DFT results

With r2SCAN molecular dynamics, we obtain for the recoil ejection of Mo from the surface of initially clean Mo(110) surface with N at a coverage of 3.6 × 10¹⁴ cm⁻² (kick along the outward normal to the Mo atom, which has 10 Mo-Mo and 1 Mo-N bonds to the surface and lies 1.08 Å below the highest atom, 0.84 nm² cell at 0 K, one trajectory after a recoil of 11.49 eV) a magnetic moment within the Mo's atomic spheres (at 10.65 fs) of 0.00 μB, a magnetic moment within the Mo's atomic spheres (at 22.99 fs) of 1.44 μB, a magnetic moment within the Mo's atomic spheres (at 36.33 fs) of 2.60 μB, a magnetic moment within the Mo's atomic spheres (at 48.32 fs) of 3.24 μB, a magnetic moment within the Mo's atomic spheres (at 64.24 fs) of 3.73 μB and a magnetic moment within the Mo's atomic spheres (at 81.08 fs) of 3.95 μB.